Calculated properties

amorphous InGaZnO4 of low density (5.24 g/cm³), O atom (neighbours Ga at 1.94 Å (which has 5 O), In at 2.16 Å (6 O), In at 2.20 Å (4 O), In at 2.21 Å (5 O); 3.19 Å from the defect) at an O vacancy holding one H (charge 0; as H on metal; the missing O was bonded to 1 In, 1 Ga and 1 Zn; nearest metals Ga at 1.9 Å, Zn at 2.3 Å, In at 2.3 Å, Zn at 2.7 Å and In at 3.2 Å) by r2SCAN meta-GGA (remark: not checked against measurements; a learned potential made the glass; it may ionize in a larger cell; this form is never the stable one in HSE06) => isotropic component of the ¹⁷O hyperfine tensor -86.0 MHz, smallest-magnitude principal value of the ¹⁷O hyperfine tensor -77.0 MHz, intermediate-magnitude ¹⁷O A-tensor principal component -77.0 MHz, largest-magnitude principal value of the ¹⁷O hyperfine tensor -104 MHz
amorphous In-Ga-Zn oxide (In:Ga:Zn = 1:2:1), O atom (neighbours Ga at 1.89 Å (which has 3 O), Ga at 1.90 Å (5 O), Ga at 2.09 Å (5 O), Zn at 2.23 Å (5 O); 3.09 Å from the defect) at an O vacancy (charge +1; the missing O was bonded to 2 Ga and 1 Zn; nearest metals Ga at 1.7 Å, Zn at 2.0 Å, Ga at 2.6 Å, Zn at 3.4 Å and Ga at 3.5 Å) by r2SCAN meta-GGA (remark: not checked against measurements; a learned potential made the glass; this form is never the stable one in HSE06) => isotropic component of the ¹⁷O hyperfine tensor -63.8 MHz, smallest-magnitude principal value of the ¹⁷O hyperfine tensor -54.3 MHz, intermediate-magnitude ¹⁷O A-tensor principal component -54.7 MHz, largest-magnitude principal value of the ¹⁷O hyperfine tensor -82.5 MHz
amorphous In-Ga-Zn oxide (In:Ga:Zn = 1:1:4), O atom (neighbours Ga at 1.94 Å (which has 4 O), Zn at 2.00 Å (4 O), Zn at 2.03 Å (4 O), Zn at 2.09 Å (4 O); 2.73 Å from the defect) at an O vacancy (charge +1; the missing O was bonded to 1 In, 1 Ga and 2 Zn; nearest metals Ga at 1.8 Å, Zn at 2.2 Å, In at 2.5 Å, Zn at 2.6 Å and Zn at 3.2 Å) by LAK on r2SCAN geometries (remark: not checked against measurements; a learned potential made the glass; this form is never the stable one in HSE06) => isotropic component of the ¹⁷O hyperfine tensor -59.9 MHz, smallest-magnitude principal value of the ¹⁷O hyperfine tensor -47.7 MHz, intermediate-magnitude ¹⁷O A-tensor principal component -47.9 MHz, largest-magnitude principal value of the ¹⁷O hyperfine tensor -84.0 MHz
amorphous Ga-Zn-O with Ga:Zn = 5:1, O atom (neighbours Ga at 1.83 Å (which has 4 O), Ga at 1.97 Å (5 O), Zn at 2.00 Å (3 O); 3.5 Å from the defect) at an O vacancy holding one H (charge 0; as H on metal; the missing O was bonded to 3 Ga; nearest metals Ga at 1.8 Å, Ga at 1.9 Å, Ga at 2.8 Å, Ga at 2.9 Å and Zn at 3.4 Å) by r2SCAN meta-GGA (remark: not checked against measurements; a learned potential made the glass; the structure isn't a minimum in HSE06; this form is never the stable one in HSE06) => isotropic component of the ¹⁷O hyperfine tensor -28.8 MHz, smallest-magnitude principal value of the ¹⁷O hyperfine tensor -23.1 MHz, intermediate-magnitude ¹⁷O A-tensor principal component -23.1 MHz, largest-magnitude principal value of the ¹⁷O hyperfine tensor -40.2 MHz
amorphous In-Ga oxide (In:Ga = 1:5), O atom (neighbours Ga at 1.89 Å (which has 4 O), In at 2.20 Å (5 O), In at 2.27 Å (6 O), In at 2.34 Å (6 O); 3.32 Å from the defect) at an O vacancy holding one H (charge 0; as H on metal; the missing O was bonded to 1 In and 2 Ga; nearest metals Ga at 1.9 Å, In at 2.1 Å, Ga at 2.1 Å, Ga at 3.1 Å and Ga at 3.6 Å) by HSE06 on r2SCAN geometries (remark: not checked against measurements; a learned potential made the glass; this form is never the stable one in HSE06) => isotropic component of the ¹⁷O hyperfine tensor -60.3 MHz, smallest-magnitude principal value of the ¹⁷O hyperfine tensor -51.2 MHz, intermediate-magnitude ¹⁷O A-tensor principal component -51.5 MHz, largest-magnitude principal value of the ¹⁷O hyperfine tensor -78.1 MHz
a-InGaZnO (In:Ga:Zn = 1:1:2), O atom (neighbours Zn at 1.86 Å (which has 3 O), Ga at 1.87 Å (4 O), In at 2.27 Å (6 O); 3.2 Å from the defect) at an O vacancy (charge +1; the missing O was bonded to 1 In, 1 Ga and 2 Zn; nearest metals In at 1.8 Å, Zn at 2.4 Å, Zn at 2.4 Å, Ga at 2.7 Å and Zn at 3.4 Å) by HSE06 on r2SCAN geometries (remark: not checked against measurements; a learned potential made the glass; this form is never the stable one in HSE06) => isotropic component of the ¹⁷O hyperfine tensor -13.8 MHz, smallest-magnitude principal value of the ¹⁷O hyperfine tensor -3.2 MHz, intermediate-magnitude ¹⁷O A-tensor principal component -3.3 MHz, largest-magnitude principal value of the ¹⁷O hyperfine tensor -35.0 MHz
amorphous In-Ga-Zn oxide (In:Ga:Zn = 1:3:6), O atom (neighbours Zn at 1.98 Å (which has 4 O), Zn at 1.99 Å (4 O), Zn at 2.03 Å (5 O), In at 2.08 Å (4 O); 1.53 Å from the defect) at an O vacancy (charge +1; the missing O was bonded to 1 In, 1 Ga and 2 Zn; nearest metals Ga at 1.8 Å, In at 2.0 Å, Zn at 2.1 Å, Zn at 2.1 Å and Zn at 3.5 Å) by r2SCAN meta-GGA (remark: not checked against measurements; a learned potential made the glass; this form is never the stable one in HSE06) => isotropic component of the ¹⁷O hyperfine tensor -75.0 MHz, smallest-magnitude principal value of the ¹⁷O hyperfine tensor -64.0 MHz, intermediate-magnitude ¹⁷O A-tensor principal component -64.0 MHz, largest-magnitude principal value of the ¹⁷O hyperfine tensor -96.0 MHz
a-Ga$_2$O$_3$, O atom (neighbours Ga at 1.82 Å (which has 4 O), Ga at 1.82 Å (4 O); H at 1.94 Å; 1.94 Å from the defect) with the most spin in its sphere at interstitial H (charge 0; as H on metal; nearest metals Ga at 1.8 Å, Ga at 2.5 Å, Ga at 2.5 Å, Ga at 2.8 Å and Ga at 3.0 Å) by r2SCAN meta-GGA (remark: a learned potential made the glass; this form is never the stable one in HSE06) => isotropic component of the ¹⁷O hyperfine tensor -72.0 MHz, smallest-magnitude principal value of the ¹⁷O hyperfine tensor -13.0 MHz, intermediate-magnitude ¹⁷O A-tensor principal component -13.0 MHz, largest-magnitude principal value of the ¹⁷O hyperfine tensor -192 MHz
amorphous Ga-Zn oxide (Ga:Zn = 1:5), O atom (neighbours Zn at 1.92 Å (which has 3 O), Zn at 1.94 Å (4 O), Zn at 2.00 Å (4 O), Zn at 2.15 Å (5 O); 3.61 Å from the defect) at an O vacancy (charge +1; the missing O was bonded to 5 Zn; nearest metals Zn at 2.2 Å, Zn at 2.2 Å, Zn at 2.3 Å, Zn at 2.4 Å and Zn at 2.7 Å) by r2SCAN meta-GGA (remark: not checked against measurements; a learned potential made the glass; it may ionize in a larger cell; this form is never the stable one in HSE06) => isotropic component of the ¹⁷O hyperfine tensor -38.5 MHz, smallest-magnitude principal value of the ¹⁷O hyperfine tensor -29.0 MHz, intermediate-magnitude ¹⁷O A-tensor principal component -29.2 MHz, largest-magnitude principal value of the ¹⁷O hyperfine tensor -57.2 MHz
amorphous In-Ga oxide (In:Ga = 1:1), O atom (neighbours Ga at 1.81 Å (which has 3 O), Ga at 1.96 Å (5 O), In at 2.19 Å (5 O); 3.11 Å from the defect) at an O vacancy (charge +1; the missing O was bonded to 1 In and 2 Ga; nearest metals Ga at 1.8 Å, Ga at 1.9 Å, In at 2.3 Å, In at 3.5 Å and Ga at 3.6 Å) by HSE06 on r2SCAN geometries (remark: not checked against measurements; a learned potential made the glass; this form is never the stable one in HSE06) => isotropic component of the ¹⁷O hyperfine tensor -35.9 MHz, smallest-magnitude principal value of the ¹⁷O hyperfine tensor -26.2 MHz, intermediate-magnitude ¹⁷O A-tensor principal component -26.7 MHz, largest-magnitude principal value of the ¹⁷O hyperfine tensor -54.6 MHz
a-InGaZnO (In:Ga:Zn = 1:4:1), O atom (neighbours Ga at 1.88 Å (which has 4 O), Ga at 2.00 Å (5 O), Ga at 2.14 Å (6 O); 2.95 Å from the defect) at an O vacancy (charge +1; the missing O was bonded to 1 In and 1 Ga; nearest metals Ga at 1.9 Å, In at 1.9 Å, Ga at 2.7 Å, Zn at 3.0 Å and Ga at 3.6 Å) by LAK on r2SCAN geometries (remark: not checked against measurements; a learned potential made the glass; this form is never the stable one in HSE06) => isotropic component of the ¹⁷O hyperfine tensor -31.4 MHz, smallest-magnitude principal value of the ¹⁷O hyperfine tensor -23.0 MHz, intermediate-magnitude ¹⁷O A-tensor principal component -23.2 MHz, largest-magnitude principal value of the ¹⁷O hyperfine tensor -47.9 MHz
amorphous In-Ga-Zn oxide (In:Ga:Zn = 2:1:2), O atom (neighbours Zn at 2.03 Å (which has 4 O), In at 2.18 Å (5 O), In at 2.19 Å (5 O), In at 2.21 Å (5 O); 2.37 Å from the defect) at an O vacancy holding two H (charge +1; as two H on metals; the missing O was bonded to 3 In and 1 Zn; nearest metals In at 2.0 Å, Zn at 2.1 Å, In at 2.3 Å, In at 2.5 Å and Zn at 3.6 Å) by r2SCAN meta-GGA (remark: a learned potential made the glass; the structure isn't a minimum in HSE06; this form is never the stable one in HSE06) => isotropic component of the ¹⁷O hyperfine tensor -24.8 MHz, smallest-magnitude principal value of the ¹⁷O hyperfine tensor -10.2 MHz, intermediate-magnitude ¹⁷O A-tensor principal component -10.3 MHz, largest-magnitude principal value of the ¹⁷O hyperfine tensor -53.9 MHz